Calculated properties

With HSE06, we obtain for B2 Fe1 Mn1 O6 [P-1] a computed least direct gap of 2.33 eV.

With HSE06, we obtain for Ac1 Ag1 O1 S1 [P4/nmm] a computed least direct gap of 2.19 eV, a computed band gap with spin-orbit coupling of 2.12 eV and a computed least direct gap with spin-orbit coupling of 2.12 eV.

With GW (G₀W₀@r2SCAN), we obtain for B2 Fe1 O6 Sn2 [C2/m] a computed least direct gap of 1.22 eV, a computed band gap with spin-orbit coupling of 1.19 eV, a quasiparticle weight at valence top of 0.64 and a quasiparticle weight at conduction bottom of 0.79.

Calculations on As1 Au1 K2 S4 [P21/m] with HSE06 yield a computed least direct gap of 1.78 eV, a computed band gap with spin-orbit coupling of 1.73 eV and a computed least direct gap with spin-orbit coupling of 1.73 eV.

With r2SCAN+rVV10, we obtain for C16H16N2O10Zn [P1] a computed least direct gap of 2.89 eV.

With HSE06, we obtain for Ce1 N2 Ra1 [P63/mmc] a computed least direct gap of 1.62 eV, a computed band gap with spin-orbit coupling of 1.52 eV and a computed least direct gap with spin-orbit coupling of 1.52 eV.

With r²SCAN, we obtain for Na2ZrPoO6 [R-3] a computed least direct gap of 1.91 eV and a computed band gap with spin-orbit coupling of 1.69 eV.

Calculations on Ra2Cu2PaSe5 [C2/m] with HSE06 yield a computed least direct gap of 1.38 eV.

Calculations on Ag1 Cd1 F6 In1 [P42nm] with r²SCAN yield a computed least direct gap of 1.63 eV.

With HSE06, we obtain for Br2 Cl4 K2 Pa1 [I4/mmm] a computed least direct gap of 3.33 eV.

Calculations on Mn3Fe2Ge3O12 garnet with HSE06 yield a computed least direct gap of 3.26 eV.

Calculations on SrYAuTeSe2 [Cmcm] with HSE06 yield a computed least direct gap of 1.57 eV, a computed band gap with spin-orbit coupling of 1.50 eV and a computed least direct gap with spin-orbit coupling of 1.50 eV.

Calculations on C1 Cl2 Lu1 Sc1 [P3m1] with r2SCAN+rVV10 yield a computed least direct gap of 1.33 eV.

With HSE06, we obtain for Na2 O9 P2 Sr1 V1 [Pnma] a computed least direct gap of 4.10 eV.

With HSE06, we obtain for Ca2 O6 Ta1 V1 [P-1] a computed least direct gap of 2.52 eV and a computed band gap with spin-orbit coupling of 2.38 eV.

With HSE06, we obtain for C20H22N8Pd [P-1] a computed least direct gap of 3.20 eV and a computed band gap with spin-orbit coupling of 3.13 eV.

Calculations on Al2 As4 Ca1 Sr2 [C2/m] with HSE06 yield a computed least direct gap of 0.86 eV and a computed band gap with spin-orbit coupling of 0.77 eV.

With HSE06, we obtain for K2NpGeTe4 [P2/m] a computed least direct gap of 0.99 eV.

With HSE06, we obtain for As1 F6 K1 [R-3] a computed least direct gap of 8.15 eV and a computed band gap with spin-orbit coupling of 8.15 eV.

With HSE06, we obtain for Na1 O6 Rb3 Se2 [P-3m1] a computed least direct gap of 5.68 eV and a computed band gap with spin-orbit coupling of 5.49 eV.

With HSE06, we obtain for CaCd3Br8 [R-3m] a computed least direct gap of 4.10 eV, a computed band gap with spin-orbit coupling of 3.94 eV and a computed least direct gap with spin-orbit coupling of 3.94 eV.

Calculations on NaBiCu2O4 [P4/nmm] with HSE06 yield a computed least direct gap of 2.87 eV and a computed band gap with spin-orbit coupling of 2.69 eV.

Calculations on F12 Pu1 Rb2 Zn3 [R-3m] with HSE06 yield a computed least direct gap of 3.36 eV.

With HSE06, we obtain for Ca1 Hf1 O6 Sr1 Ti1 [F-43m] a computed least direct gap of 4.14 eV, a computed band gap with spin-orbit coupling of 4.11 eV and a computed least direct gap with spin-orbit coupling of 4.11 eV.